Compound, Method, Remark, Reaction threshold energy from thermochemistry at 0 K [eV]
dipolar dissociation (DD) channel e⁻ + TaCl₃Br₂ → Cl⁻ + [TaCl₂Br₂]⁺ + e⁻ (gas phase), ωB97M-V//ωB97X-D3(BJ), not checked against measurements, 7.04